- Br-covered Al(111) at a coverage of 4.8 Br atoms/nm², starting from the clean surface, 0.83 nm² cell: r2SCAN+rVV10 (remark: a rebuilt layer, which a real surface needn't reach; from a provisional projection) mean ICOHP in the starting surface of the aluminum–aluminum back bonds that remain intact, surface Al subsequently bonded to 1 added Br -1.94 eV, mean ICOHP of the intact Al–Al back bonds after modification, for surface Al bonded to 1 added Br -1.91 eV